Computed values

[RPBE//rev-vdW-DF2] NHNH(a) → 2 NH(a) over Rh(100) (remark: not checked against measurements): reaction energy (each species adsorbed separately) = -0.93 eV
[r²SCAN+rVV10] Si(001)-(2×1), bare except at the reaction site, reaction NH2* → NH* + H* (decomposition of an adsorbed fragment; the group's H moves to a surface Si atom that is two bonds from its site, and its N atom bonds to a surface Si atom that is bonded to its site) at the two atoms of one dimer (Si-NH2 and Si-H), 2.36 nm² cell (remark: not checked against measurements): reaction energy = 0.51 eV, reaction energy (to the product, at the best site found) = -0.11 eV
[r²SCAN+rVV10//rev-vdW-DF2] splitting of surface-bound CH3OH into surface-bound CH3O and H on the molybdenum (110) surface already carrying 2.3 ethylcyclopentadienyl ligands per square nanometer, 1.75 nm² cell (remark: not checked against measurements): reaction energy (each species adsorbed separately) = -1.75 eV
[optB88-vdW//rev-vdW-DF2] step SiH4* + Cl* → SiH3* + HCl* on Ir(111) with a preadsorbed Cl coverage of 7.8 nm⁻², 1.03 nm² cell (remark: not checked against measurements; a pose with a barely broken bond is lower; an adsorbed state may be short-lived; only a state on top of the layer, and a chemisorbed one may have been missed; it may split as it lands; a bond is so stretched that an adsorbate may be little more than its pieces; the layer rearranges into a higher form than its reference, and a lower one may exist; the search may have missed a lower arrangement of the layer): reaction energy (each species adsorbed separately) = -1.11 eV